Calculated properties

HSE06 gives the Ti_Si defect in 4H-silicon carbide (4H polytype, charge -1, spin 1/2, on the quasi-cubic site of Si, about C1 symmetry, nucleus: Si with 4 C at 1.83 to 1.90 Å, 3.08 Å from the atom with the most spin, mean of 2 alike) (remark: not fully relaxed; sensitive to the k-mesh; rough, as it's sensitive to the k-mesh; the isotropic part lacks core polarization) an isotropic hyperfine interaction with the ²⁹Si nucleus of -30.3 MHz and an anisotropic part b of the silicon-29 hyperfine interaction (where A∥ = a + 2b) of -1.02 MHz.
PBEsol on HSE06 geometries gives Ge on Si's site next to a vacancy of Si in diamond cubic Si (Fd-3m) (charge +1, spin 1/2, about Cs symmetry, nucleus: Si with 3 Si at 2.34 to 2.37 Å and 1 Ge at 2.40 Å, 5.99 Å from the atom with the most spin) (remark: sensitive to the k-mesh; the isotropic part lacks core polarization) an isotropic hyperfine interaction with the ²⁹Si nucleus of -14.2 MHz and an anisotropic part b of the silicon-29 hyperfine interaction (where A∥ = a + 2b) of -4.88 MHz.
r2SCAN on HSE06 geometries gives the Al_Si defect in beta-silicon nitride (charge 0, spin 1/2, about Cs symmetry, nucleus: Si with 4 N at 1.73 to 1.74 Å, 3.36 Å from the atom with the most spin, mean of 4 alike) (remark: the isotropic part lacks core polarization) an isotropic hyperfine interaction with the ²⁹Si nucleus of 5.44 MHz and an anisotropic part b of the silicon-29 hyperfine interaction (where A∥ = a + 2b) of -0.46 MHz.
PBEsol on HSE06 geometries gives the (N_O + N_O) complex in alpha-quartz silicon dioxide (#154) (charge -1, spin 1/2, about C1 symmetry, nucleus: Si with 1 N at 1.63 Å and 3 O at 1.64 to 1.65 Å, 3.56 Å from the atom with the most spin) (remark: HSE06, which gave the structure, may spread the hole too far; the isotropic part lacks core polarization) an isotropic hyperfine interaction with the ²⁹Si nucleus of 11.2 MHz and an anisotropic part b of the silicon-29 hyperfine interaction (where A∥ = a + 2b) of -2.31 MHz.